{"compound": "monoclinic La6Pt2Se3S", "space_group": "C2/m", "method": "r²SCAN+rVV10", "formation energy [eV per atom]": -1.91}
{"compound": "orthorhombic Pr3Zn11", "space_group": "Immm", "method": "r²SCAN", "formation energy [eV per atom]": -0.36}
{"compound": "tetragonal LaNiPN", "space_group": "P4/nmm", "method": "r²SCAN", "formation energy [eV per atom]": -1.30}
{"compound": "tetragonal Ti2NiZn", "space_group": "P4/mmm", "method": "r²SCAN", "formation energy [eV per atom]": -0.29}